r2SCAN+DMFT at 600 K with a fixed double counting, paramagnetic predicts that MnRe₄V₃ in #229 (double counting: fixed, bands: r2scan, kelvin: 600) has a DMFT gap in the paramagnetic phase of 0.0 eV, a long-time μ_loc (DMFT) of 1.43 Bohr magnetons and an instantaneous on-site magnetic moment m_inst (DMFT) of 2.31 Bohr magnetons.
DFT (r2SCAN) gives TaSc₂LiN₄ in #11 a cell volume per atom of 11.0 Å^3/atom.
r2SCAN+U gives MnVF4 in Cmmm a modulus of rigidity of 30 GPa and a Young's modulus E of 83 GPa.
r2SCAN+U predicts that Cu₃SrO₄ in #223 has a cell volume per atom of 11.4 Å^3/atom.
hybrid DFT (HSE06) predicts that Ta₂ZrO₆ in #14 has an enthalpy of formation of -2.98 eV/atom.
DFT (r2SCAN) predicts that Al₃MnN₄ in #6 has a compression modulus of 195 GPa.
DFT (r2SCAN) predicts that SnAlF₇ in #152 has an average voltage vs. Li down to 1.5 V of 3.13 V, a Li storage capacity down to 1.5 V of 385 mAh/g and a volume expansion on discharge to 1.5 V vs. Li metal of 20 %.
r2SCAN+rVV10 predicts that the (100) surface plane of InSe in #12 has a surface energy per unit area of 0.37 J m⁻².
DFT (r2SCAN) gives Co2Al in Pnma a modulus of rigidity of 69 GPa and a Young's modulus E of 181 GPa.
r2SCAN+rVV10 gives Zn₂RuRe₂P₃ in #62 a magnetic moment per atom of 0.00 μ_B/atom.
r2SCAN+U gives Li₂VPO₄F₂ in #33 (element: Li) an average binding energy per Li atom of 4.27 eV, an average voltage for full Li extraction of 4.27 V, a Li-induced volumetric strain with respect to the empty framework of 3.1 %, a decomposition energy after full lithium extraction (negative if stable) of 87 meV atom⁻¹ and a theoretical specific energy as a cathode material for lithium batteries of 1158 Wh/kg.
DFT (r2SCAN) predicts that Ta₂ZrC₂ in #156 (no spin) has an enthalpy of formation of -0.67 eV/atom.